Calculated properties

supported Au_4 cluster on bare NiAl(110), most favorable lying-down configuration by r2SCAN+rVV10 -> minimum Au–Au distance within the cluster 2.81 angstrom, nearest-neighbour distance to surface Ni 2.50 angstrom, overall charge state of the cluster from Bader charge analysis -2.52 e, net Hirshfeld spin moment of the cluster 0.0 μB, cluster adhesion energy referenced to the unrelaxed gas-phase cluster in its supported shape (positive means bound) 9.34 eV
6-atom Au cluster on the hydroxylated m-HfO2 (-111) surface, with terminal and bridging OH coverages of 2.3 and 2.3 nm⁻², energetically preferred 3D or upright adsorption geometry by r2SCAN+rVV10 -> minimum Au–Au distance within the cluster 2.55 angstrom, nearest-neighbour distance to surface O 2.20 angstrom, overall charge state of the cluster from Bader charge analysis -0.16 e, net Hirshfeld spin moment of the cluster 0.0 μB, cluster adhesion energy referenced to the unrelaxed gas-phase cluster in its supported shape (positive means bound) 3.31 eV
a 2-atom Au cluster on monolayer 1T-PtSe2, lowest flat-lying form by r2SCAN+rVV10 -> minimum Au–Au distance within the cluster 2.58 angstrom, nearest-neighbour distance to surface Se 2.60 angstrom, overall charge state of the cluster from Bader charge analysis -0.07 e, net Hirshfeld spin moment of the cluster 0.0 μB, cluster adhesion energy referenced to the unrelaxed gas-phase cluster in its supported shape (positive means bound) 1.63 eV
supported Au_6 cluster on bare RuO2(110), energetically preferred 3D or upright adsorption geometry by DFT-PBEsol (remark: the slab's magnetism may be an artefact) -> minimum Au–Au distance within the cluster 2.62 angstrom, nearest-neighbour distance to surface O 2.05 angstrom, overall charge state of the cluster from Bader charge analysis 0.86 e, net Hirshfeld spin moment of the cluster 0.0 μB, cluster adhesion energy referenced to the unrelaxed gas-phase cluster in its supported shape (positive means bound) 6.23 eV